Calculated properties

Q: What does HSE06 on r2SCAN geometries give for an O atom (bonded to 1 Ga and 2 Zn; 3.37 Å from the defect) at an O vacancy (charge 0; the missing O was bonded to 1 In and 3 Zn; nearest metals Zn at 1.6 Å, In at 1.6 Å, Zn at 2.3 Å, Zn at 3.0 Å and Zn at 3.1 Å) in low-density non-crystalline InGaZnO4 (mass density 4.75 g/cm³) (remark: such values missed their lab check; a learned potential made the glass; includes a lasting rearrangement of the glass)?
A: The ¹⁷O NMR quadrupolar coupling parameter C_Q is 5.08 MHz.